First-principles data

With harmonic transition-state theory on optB88-vdW//rev-vdW-DF2, we obtain for the decomposition step of surface-bound cyclic C(CCH3)CHCH(O)CHCH to cyclic C(CCH2)CHCH(O)CHCH plus adsorbed H on Ru(10-11) (remark: the same calculation in rev-vdW-DF2 missed its lab check on barriers) a log₁₀ of the forward rate constant kf (s⁻¹) at 200 °C of 9.1, a log₁₀ of the forward rate constant kf (s⁻¹) at 300 °C of 9.7, a log₁₀ of the forward rate constant kf (s⁻¹) at 400 °C of 10.1 and a log₁₀(k_−1/s⁻¹), reverse step, per site with θ = 1 for each reacting adsorbate, T = 300 °C of 7.1.

With r2SCAN, we obtain for a freestanding NW (wire axis ∥ [2-1-10], D = 1.14 nm) of hexagonal tantalum nitride (TaN) (space group P-6m2) (Ta14N14 per period, 28 atoms in total) (remark: not checked against measurements; magnetic here, unlike the bulk, perhaps spuriously) an excess energy with respect to bulk at 0 K of 0.799 eV per atom and a (E − E_bulk)/A at 0 K (A the nominal surface area) of 3.40 J/m².

With r2SCAN+rVV10//rev-vdW-DF2, we obtain for the elementary step CH2C(O)CHC(C)O* + O* → CH2C(O)CC(C)O* + OH* on Mo(321) (remark: the same calculation in rev-vdW-DF2 missed its lab check) a barrier height from the separately adsorbed reactants of 1.75 eV.

With RPBE//r2SCAN+rVV10, we obtain for the reaction Al* + 3 F* + 3 HI(g) → Al vacancy + AlI3(g) + 3 HF(g) at a top Al atom (originally bonded to 5 F) on a-AlF3 (lateral cell area of 1.39 nm²) (remark: r2SCAN+rVV10 missed its lab check on which materials etch; one site of one small amorphous model) an overall reaction energy, normalised to the number of atoms removed of 3.25 eV.